1. C14H10N4 [#14]: r2SCAN+rVV10 splitting of the top two valence bands 0.00 eV
2. TlInGa2F8 [#164]: DFT (r2SCAN) splitting of the top two valence bands 1.46 eV
3. Ba2BiScO6 [#225]: DFT (r2SCAN) splitting of the top two valence bands 0.00 eV
4. Na2Mg(SO4)2·4H2O [P21/c]: DFT (r2SCAN) splitting of the top two valence bands 0.00 eV
5. K3IrO3 [#194]: DFT (r2SCAN) splitting of the top two valence bands 0.00 eV
6. CaO2 [#63]: DFT (r2SCAN) splitting of the top two valence bands 0.00 eV
7. olivine-type LiInSiO4: DFT (r2SCAN) splitting of the top two valence bands 0.00 eV
8. C10H16O4S2 [#2]: r2SCAN+rVV10 splitting of the top two valence bands 0.16 eV
9. C16H11AgN4O3 [#2]: r2SCAN+rVV10 splitting of the top two valence bands 0.27 eV
10. TlGeF5 [#15]: DFT (r2SCAN) splitting of the top two valence bands 0.27 eV
11. ordered K2.5Na0.5S2O6Cl [#128]: DFT (r2SCAN) splitting of the top two valence bands 0.00 eV
12. H5BNCl [#36]: r2SCAN+rVV10 splitting of the top two valence bands 0.45 eV
13. KPb2IO6 [#14]: DFT (r2SCAN) splitting of the top two valence bands 0.00 eV
14. alpha-quartz BeF2: DFT (r2SCAN) splitting of the top two valence bands 0.00 eV
15. RbTlAgCl3 [#11]: r2SCAN+rVV10 splitting of the top two valence bands 0.22 eV
16. KSc2F7 [Cmmm]: DFT (r2SCAN) splitting of the top two valence bands 0.00 eV